Simulation summary

## ordered Mg0.5Cd0.5Se in R3m, (10-10)-plane biaxial strain: -1%
GGA-PBE results
remark: without LO-TO splitting
highest optical phonon frequency at Γ: 273 1/cm